Calculated properties

amorphous In-Ga-Zn oxide (In:Ga:Zn = 2:3:1), Zn atom (bonded to 4 O; 2.19 Å from the defect) at an O vacancy (charge 0; the missing O was bonded to 1 In, 1 Ga and 1 Zn; nearest metals In at 1.8 Å, Ga at 2.0 Å, Zn at 2.2 Å, In at 3.3 Å and In at 3.5 Å) by r2SCAN (remark: not checked against measurements; a learned potential made the glass; includes a lasting rearrangement of the glass; with the core hole its sign may differ) -> initial-state chemical shift of the Zn 1s binding energy from its mean in the defect-free film 0.11 eV, initial-state Zn 1s core-level binding energy shift relative to the same atom in the defect-free structure 0.28 eV
a-Ga-Zn-O (cation ratio Ga:Zn = 1:1), Zn atom (bonded to 4 O; 2.38 Å from the defect) at an O vacancy holding two H (charge +2; as one H on metal and a hydroxyl; the missing O was bonded to 2 Ga and 1 Zn; nearest metals Ga at 1.8 Å, Zn at 2.2 Å, Ga at 2.9 Å, Zn at 3.1 Å and Ga at 3.2 Å) by r2SCAN (remark: not checked against measurements; a learned potential made the glass; without the cell's charged background, about 0.2 eV higher per unit of positive charge; with the core hole its sign may differ) -> initial-state chemical shift of the Zn 1s binding energy from its mean in the defect-free film 0.50 eV, initial-state Zn 1s core-level binding energy shift relative to the same atom in the defect-free structure 0.33 eV
amorphous In-Zn oxide (In:Zn = 1:5), Zn atom (bonded to 4 O; 3.61 Å from the defect) at interstitial H (charge -1; as a hydroxyl; nearest metals Zn at 2.5 Å, Zn at 2.6 Å, Zn at 2.6 Å, Zn at 2.7 Å and In at 2.7 Å) by r2SCAN (remark: not checked against measurements; a learned potential made the glass; it may ionize in a larger cell; metals trap two of the electrons, and in HSE06 such forms are almost never as stable as charge +1; includes a lasting rearrangement of the glass; without the cell's charged background, about 0.2 eV higher per unit of positive charge; with the core hole its sign may differ) -> initial-state chemical shift of the Zn 1s binding energy from its mean in the defect-free film -0.19 eV, initial-state Zn 1s core-level binding energy shift relative to the same atom in the defect-free structure 0.04 eV
amorphous oxide with a metal composition of In:Ga:Zn = 1:3:6, Zn atom (bonded to 3 O and 1 H; to 4 O without the defect; 1.97 Å from the defect) at an O vacancy holding one H (charge -1; as H on metal; the missing O was bonded to 1 Ga and 3 Zn; nearest metals Ga at 1.8 Å, Zn at 2.0 Å, Zn at 2.0 Å, Zn at 2.6 Å and In at 3.3 Å) by r2SCAN (remark: not checked against measurements; a learned potential made the glass; it may ionize in a larger cell; metals trap two of the electrons, and in HSE06 such forms are almost never as stable as charge +1; without the cell's charged background, about 0.2 eV higher per unit of positive charge; with the core hole its sign may differ) -> initial-state chemical shift of the Zn 1s binding energy from its mean in the defect-free film 0.95 eV, initial-state Zn 1s core-level binding energy shift relative to the same atom in the defect-free structure 0.92 eV
a-Ga-Zn-O (cation ratio Ga:Zn = 2:1), Zn atom (bonded to 4 O; 3.96 Å from the defect) at an O vacancy holding two H (charge +2; as one H on metal and a hydroxyl; the missing O was bonded to 2 Ga and 1 Zn; nearest metals Ga at 1.8 Å, Ga at 1.9 Å, Zn at 3.2 Å, Ga at 3.4 Å and Ga at 3.5 Å) by r2SCAN (remark: not checked against measurements; a learned potential made the glass; without the cell's charged background, about 0.2 eV higher per unit of positive charge; with the core hole its sign may differ) -> initial-state chemical shift of the Zn 1s binding energy from its mean in the defect-free film -0.09 eV, initial-state Zn 1s core-level binding energy shift relative to the same atom in the defect-free structure 0.49 eV
amorphous In-Zn oxide (In:Zn = 2:1), Zn atom (bonded to 4 O; 2.49 Å from the defect) at interstitial H (charge +1; as a hydroxyl; nearest metals Zn at 2.4 Å, Zn at 2.5 Å, In at 2.6 Å, Zn at 2.6 Å and Zn at 3.0 Å) by r2SCAN (remark: not checked against measurements; a learned potential made the glass; without the cell's charged background, about 0.2 eV higher per unit of positive charge; with the core hole its sign may differ) -> initial-state chemical shift of the Zn 1s binding energy from its mean in the defect-free film 0.16 eV, initial-state Zn 1s core-level binding energy shift relative to the same atom in the defect-free structure -0.13 eV
amorphous oxide with a metal composition of In:Ga:Zn = 1:3:2, Zn atom (bonded to 4 O; 2.77 Å from the defect) at interstitial H (charge -1; as a hydroxyl; nearest metals Ga at 2.4 Å, Ga at 2.7 Å, Ga at 2.7 Å, In at 2.7 Å and In at 2.8 Å) by r2SCAN (remark: not checked against measurements; a learned potential made the glass; metals trap two of the electrons, and in HSE06 such forms are almost never as stable as charge +1; without the cell's charged background, about 0.2 eV higher per unit of positive charge; with the core hole its sign may differ) -> initial-state chemical shift of the Zn 1s binding energy from its mean in the defect-free film 0.23 eV, initial-state Zn 1s core-level binding energy shift relative to the same atom in the defect-free structure 0.07 eV
a-In-Zn-O (cation ratio In:Zn = 1:1), Zn atom (bonded to 5 O; 3.00 Å from the defect) at interstitial H (charge +1; as a hydroxyl; nearest metals In at 2.4 Å, Zn at 2.4 Å, In at 2.7 Å, Zn at 2.7 Å and In at 2.7 Å) by r2SCAN (remark: not checked against measurements; a learned potential made the glass; without the cell's charged background, about 0.2 eV higher per unit of positive charge; with the core hole its sign may differ) -> initial-state chemical shift of the Zn 1s binding energy from its mean in the defect-free film -0.19 eV, initial-state Zn 1s core-level binding energy shift relative to the same atom in the defect-free structure 0.18 eV
a-Ga-Zn-O (cation ratio Ga:Zn = 1:5), Zn atom (bonded to 4 O; 3.53 Å from the defect) at an O vacancy (charge +2; the missing O was bonded to 2 Ga and 1 Zn; nearest metals Ga at 1.9 Å, Zn at 2.2 Å, Zn at 3.3 Å, Zn at 3.5 Å and Zn at 3.5 Å) by r2SCAN (remark: not checked against measurements; a learned potential made the glass; includes a lasting rearrangement of the glass; without the cell's charged background, about 0.2 eV higher per unit of positive charge; with the core hole its sign may differ) -> initial-state chemical shift of the Zn 1s binding energy from its mean in the defect-free film -0.24 eV, initial-state Zn 1s core-level binding energy shift relative to the same atom in the defect-free structure -0.10 eV
a-InGaZnO4 cooled at a rate of 3 × 10¹² K/s, Zn atom (bonded to 4 O; to 5 O without the defect; 3.36 Å from the defect) at an O vacancy holding two H (charge 0; as two H on metals; the missing O was bonded to 2 In and 2 Zn; nearest metals In at 2.0 Å, Zn at 2.0 Å, Zn at 2.2 Å, In at 2.7 Å and Ga at 3.3 Å) by r2SCAN (remark: not checked against measurements; a learned potential made the glass; with the core hole its sign may differ) -> initial-state chemical shift of the Zn 1s binding energy from its mean in the defect-free film -0.14 eV, initial-state Zn 1s core-level binding energy shift relative to the same atom in the defect-free structure -0.30 eV
a-In-Zn-O (cation ratio In:Zn = 1:2), Zn atom (bonded to 4 O; 3.96 Å from the defect) at interstitial H (charge +1; as a hydroxyl; nearest metals In at 2.5 Å, In at 2.5 Å, In at 2.6 Å, In at 2.7 Å and In at 3.5 Å) by r2SCAN (remark: not checked against measurements; a learned potential made the glass; includes a lasting rearrangement of the glass; without the cell's charged background, about 0.2 eV higher per unit of positive charge; with the core hole its sign may differ) -> initial-state chemical shift of the Zn 1s binding energy from its mean in the defect-free film 0.16 eV, initial-state Zn 1s core-level binding energy shift relative to the same atom in the defect-free structure 0.00 eV
a-Ga-Zn-O (cation ratio Ga:Zn = 5:1), Zn atom (neighbours O at 1.89, 2.09 and 2.11 Å; H at 1.67 Å; nearest metal Ga at 2.70 Å; 1.67 Å from the defect) at an O vacancy holding one H (charge -1; as H on metal; the missing O was bonded to 2 Ga and 1 Zn; nearest metals Ga at 1.4 Å, Ga at 1.8 Å, Zn at 2.8 Å, Ga at 3.2 Å and Ga at 3.3 Å) by r2SCAN (remark: not checked against measurements; a learned potential made the glass; metals trap two of the electrons; without the cell's charged background, about 0.2 eV higher per unit of positive charge; with the core hole its sign may differ) -> initial-state chemical shift of the Zn 1s binding energy from its mean in the defect-free film 0.49 eV, initial-state Zn 1s core-level binding energy shift relative to the same atom in the defect-free structure -0.07 eV
amorphous oxide with a metal composition of In:Ga:Zn = 3:2:1, Zn atom (neighbours O at 1.87, 1.89 and 2.01 Å; nearest metal Zn at 3.18 Å; 2.47 Å from the defect) at an O vacancy (charge +2; the missing O was bonded to 1 In, 1 Ga and 2 Zn; nearest metals Ga at 2.3 Å, Zn at 2.3 Å, Zn at 2.5 Å, In at 2.6 Å and Zn at 3.1 Å) by r2SCAN (remark: not checked against measurements; a learned potential made the glass; without the cell's charged background, about 0.2 eV higher per unit of positive charge; with the core hole its sign may differ) -> initial-state chemical shift of the Zn 1s binding energy from its mean in the defect-free film 0.90 eV, initial-state Zn 1s core-level binding energy shift relative to the same atom in the defect-free structure 0.99 eV
amorphous oxide with a metal composition of In:Ga:Zn = 4:1:1, Zn atom (bonded to 4 O; to 5 O without the defect; 2.50 Å from the defect) at an O vacancy (charge 0; the missing O was bonded to 3 In and 2 Zn; nearest metals In at 1.5 Å, In at 2.3 Å, In at 2.4 Å, Zn at 2.4 Å and Zn at 2.5 Å) by r2SCAN (remark: not checked against measurements; a learned potential made the glass; with the core hole its sign may differ) -> initial-state chemical shift of the Zn 1s binding energy from its mean in the defect-free film 0.28 eV, initial-state Zn 1s core-level binding energy shift relative to the same atom in the defect-free structure 0.43 eV
amorphous oxide with a metal composition of In:Ga:Zn = 2:1:1, Zn atom (bonded to 4 O; 3.10 Å from the defect) at an O vacancy with one H 2.2 Å away (charge -1; as H on metal; the missing O was bonded to 1 In and 2 Ga; the metals nearest to the vacant site are Ga at 1.0 Å, Ga at 1.8 Å, In at 2.7 Å, In at 3.0 Å and Zn at 3.4 Å) by r2SCAN (remark: not checked against measurements; a learned potential made the glass; metals trap two of the electrons, and in HSE06 such forms are almost never as stable as charge +1; without the cell's charged background, about 0.2 eV higher per unit of positive charge; with the core hole its sign may differ) -> initial-state chemical shift of the Zn 1s binding energy from its mean in the defect-free film 0.04 eV, initial-state Zn 1s core-level binding energy shift relative to the same atom in the defect-free structure -0.28 eV
amorphous In-Zn oxide (In:Zn = 1:3), Zn atom (bonded to 3 O; to 4 O without the defect; 1.89 Å from the defect) at an O vacancy with one H 3.4 Å away (charge -1; as H on metal; the missing O was bonded to 4 Zn; the metals nearest to the vacant site are In at 1.8 Å, Zn at 1.9 Å, Zn at 1.9 Å, Zn at 2.7 Å and Zn at 3.1 Å) by r2SCAN (remark: not checked against measurements; a learned potential made the glass; it may ionize in a larger cell; metals trap two of the electrons, and in HSE06 such forms are almost never as stable as charge +1; without the cell's charged background, about 0.2 eV higher per unit of positive charge; with the core hole its sign may differ) -> initial-state chemical shift of the Zn 1s binding energy from its mean in the defect-free film 0.30 eV, initial-state Zn 1s core-level binding energy shift relative to the same atom in the defect-free structure 0.50 eV
amorphous In-Ga-Zn oxide (In:Ga:Zn = 2:1:2), Zn atom (bonded to 4 O; 2.82 Å from the defect) at interstitial H (charge -1; as H on metal; nearest metals In at 1.8 Å, Zn at 1.9 Å, Ga at 2.7 Å, Zn at 2.8 Å and In at 3.6 Å) by r2SCAN (remark: not checked against measurements; a learned potential made the glass; usually not the lowest form at this charge; includes a lasting rearrangement of the glass; without the cell's charged background, about 0.2 eV higher per unit of positive charge; with the core hole its sign may differ) -> initial-state chemical shift of the Zn 1s binding energy from its mean in the defect-free film 0.07 eV, initial-state Zn 1s core-level binding energy shift relative to the same atom in the defect-free structure 0.14 eV
amorphous oxide with a metal composition of In:Ga:Zn = 2:1:3, Zn atom (bonded to 4 O; to 5 O without the defect; 2.82 Å from the defect) at interstitial H (charge -1; as a hydroxyl; nearest metals Zn at 2.5 Å, In at 2.7 Å, Zn at 2.7 Å, Zn at 2.8 Å and In at 3.1 Å) by r2SCAN (remark: not checked against measurements; a learned potential made the glass; metals trap two of the electrons, and in HSE06 such forms are almost never as stable as charge +1; includes a lasting rearrangement of the glass; without the cell's charged background, about 0.2 eV higher per unit of positive charge; with the core hole its sign may differ) -> initial-state chemical shift of the Zn 1s binding energy from its mean in the defect-free film 0.02 eV, initial-state Zn 1s core-level binding energy shift relative to the same atom in the defect-free structure 0.01 eV
amorphous oxide with a metal composition of In:Ga:Zn = 5:1:6, Zn atom (bonded to 3 O and 1 H; to 4 O without the defect; 1.75 Å from the defect) at an O vacancy holding one H (charge +1; as H on metal; the missing O was bonded to 4 Zn; nearest metals Zn at 1.9 Å, Zn at 1.9 Å, Zn at 1.9 Å, Zn at 2.2 Å and Ga at 3.4 Å) by r2SCAN (remark: not checked against measurements; a learned potential made the glass; without the cell's charged background, about 0.2 eV higher per unit of positive charge; with the core hole its sign may differ) -> initial-state chemical shift of the Zn 1s binding energy from its mean in the defect-free film 0.88 eV, initial-state Zn 1s core-level binding energy shift relative to the same atom in the defect-free structure 0.82 eV
amorphous oxide with a metal composition of In:Ga:Zn = 1:2:1, Zn atom (bonded to 4 O; to 5 O without the defect; 2.42 Å from the defect) at an O vacancy (charge +2; the missing O was bonded to 1 In, 2 Ga and 1 Zn; nearest metals In at 2.2 Å, Ga at 2.3 Å, Ga at 2.3 Å, Zn at 2.4 Å and Ga at 3.2 Å) by r2SCAN (remark: not checked against measurements; a learned potential made the glass; includes a lasting rearrangement of the glass; without the cell's charged background, about 0.2 eV higher per unit of positive charge; with the core hole its sign may differ) -> initial-state chemical shift of the Zn 1s binding energy from its mean in the defect-free film 0.38 eV, initial-state Zn 1s core-level binding energy shift relative to the same atom in the defect-free structure 0.24 eV
amorphous oxide with a metal composition of In:Ga:Zn = 3:1:1, Zn atom (bonded to 4 O; 3.98 Å from the defect) at an O vacancy (charge +2; the missing O was bonded to 3 In and 1 Zn; nearest metals In at 2.5 Å, In at 2.6 Å, Zn at 2.7 Å, In at 2.9 Å and In at 3.4 Å) by r2SCAN (remark: not checked against measurements; a learned potential made the glass; without the cell's charged background, about 0.2 eV higher per unit of positive charge; with the core hole its sign may differ) -> initial-state chemical shift of the Zn 1s binding energy from its mean in the defect-free film 0.21 eV, initial-state Zn 1s core-level binding energy shift relative to the same atom in the defect-free structure 0.35 eV
a-Ga-Zn-O (cation ratio Ga:Zn = 1:2), Zn atom (bonded to 4 O; 3.75 Å from the defect) at an O vacancy holding one H (charge +1; as H on metal; the missing O was bonded to 1 Ga and 2 Zn; nearest metals Ga at 1.7 Å, Zn at 1.9 Å, Zn at 3.3 Å, Zn at 3.3 Å and Ga at 3.3 Å) by r2SCAN (remark: not checked against measurements; a learned potential made the glass; without the cell's charged background, about 0.2 eV higher per unit of positive charge; with the core hole its sign may differ) -> initial-state chemical shift of the Zn 1s binding energy from its mean in the defect-free film 0.11 eV, initial-state Zn 1s core-level binding energy shift relative to the same atom in the defect-free structure 0.03 eV
amorphous oxide with a metal composition of In:Ga:Zn = 1:1:4, Zn atom (bonded to 4 O; 1.89 Å from the defect) at an O vacancy (charge +2; the missing O was bonded to 4 Zn; nearest metals Zn at 1.9 Å, Zn at 2.0 Å, Zn at 2.2 Å, Zn at 2.5 Å and Zn at 3.4 Å) by r2SCAN (remark: not checked against measurements; a learned potential made the glass; includes a lasting rearrangement of the glass; without the cell's charged background, about 0.2 eV higher per unit of positive charge; with the core hole its sign may differ) -> initial-state chemical shift of the Zn 1s binding energy from its mean in the defect-free film 0.49 eV, initial-state Zn 1s core-level binding energy shift relative to the same atom in the defect-free structure 0.45 eV
amorphous In-Ga-Zn oxide (In:Ga:Zn = 1:4:1), Zn atom (bonded to 4 O; 3.25 Å from the defect) at interstitial H (charge -1; as a hydroxyl; nearest metals Ga at 2.4 Å, Ga at 2.5 Å, Ga at 2.6 Å, Ga at 3.0 Å and In at 3.1 Å) by r2SCAN (remark: not checked against measurements; a learned potential made the glass; metals trap two of the electrons, and in HSE06 such forms are almost never as stable as charge +1; without the cell's charged background, about 0.2 eV higher per unit of positive charge; with the core hole its sign may differ) -> initial-state chemical shift of the Zn 1s binding energy from its mean in the defect-free film 0.18 eV, initial-state Zn 1s core-level binding energy shift relative to the same atom in the defect-free structure -0.14 eV